- a-InGaZnO₄ (cooling rate 270 K/ps), O atom (bonded to 1 In, 1 Ga and 1 Zn; 3.43 Å from the defect) at an O vacancy (charge +2; the missing O was bonded to 1 In, 1 Ga and 1 Zn; nearest metals In at 2.6 Å, Zn at 2.7 Å, Zn at 2.8 Å, Ga at 2.9 Å and In at 3.1 Å): HSE06 on r2SCAN geometries (remark: such values missed their lab check; a learned potential made the glass; includes a lasting rearrangement of the glass) C_Q (e²qQ/h) of ¹⁷O 5.19 MHz